{"compound": "reaction RuCp2* → Ru(Cp)* + (Cp)* on Ru(0001) precovered with 7.5 H per nm²", "system": "in-plane cell area 1.59 nm²", "method": "optB88-vdW//rev-vdW-DF2", "remark": "the same calculation in rev-vdW-DF2 missed its lab check on clean surfaces' barriers; DFT didn't follow the whole path; the clean surface's value is doubtful", "transition-state energy relative to that on the clean surface, both referenced to the gas phase [eV]": 0.33}
{"compound": "reaction Rh(cod)(Cp)* → Rh(cyclo[CCHCHCHCH])(cod)* + H* on Rh(111) precovered with 5.7 NH per nm²", "system": "1.57 nm² cell, cod: 1,5-cyclooctadiene", "method": "r2SCAN+rVV10//rev-vdW-DF2", "remark": "the same calculation in rev-vdW-DF2 missed its lab check on clean surfaces' barriers; the slab's lower magnetic state isn't used; it binds differently on the clean surface", "transition-state energy relative to that on the clean surface, both referenced to the gas phase [eV]": 0.87}
{"compound": "dissociation of adsorbed SiH into adsorbed H and Si on Ir(211) with 14.6 preadsorbed F atoms per nm²", "system": "in-plane cell area 1.09 nm²", "method": "rev-vdW-DF2", "remark": "this method missed its lab check on clean surfaces' barriers; the layer has a lower arrangement that the search missed; the layer rearranges into a higher form than its reference, and a lower one may exist; a reactant or product has no intact minimum", "transition-state energy relative to that on the clean surface, both referenced to the gas phase [eV]": 2.62}
{"compound": "HCOOH* → COOH* + H* on Mo(110) precovered with 8.9 Cl/nm²", "system": "in-plane cell area 1.12 nm²", "method": "RPBE//rev-vdW-DF2", "remark": "the layer rearranges into a higher form than its reference, and a lower one may exist; it binds differently on the clean surface", "transition-state energy relative to that on the clean surface, both referenced to the gas phase [eV]": 2.69}